With DFT (PBE), we obtain for Ni3Ag3Sn2 intermetallic [P-4m2] (-1% equibiaxial strain in (110)) a volume of 15.9 Å³/atom.